Calculated properties

PBEsol predicts that a single Ni adatom at a close-packed step on the W(110) surface has an energy at the step's foot relative to the terrace of -0.434 eV.
PBEsol gives a single Pt adatom at an A step (with a square microfacet) of Hf(0001) an energy at the step's foot relative to the terrace of -0.564 eV.
RPBE predicts that a single Ta adatom at a close-packed step on the Ir(100) surface has an energy at the step's foot relative to the terrace of -0.286 eV.
RPBE predicts that an isolated magnesium adatom at a B step on Mg(0001) has an energy at the step's foot relative to the terrace of -0.622 eV.